Calculated properties

GaAl4Sb5 (I-4m2), (100) surface, 8.7 Å film
functional: HSE03
EA: 4.0 eV

AgCl<sub>3</sub>Mg(10-11) surface (R-3, No. 148), 10.7 Å film
functional: r2SCAN
EA: 3.6 eV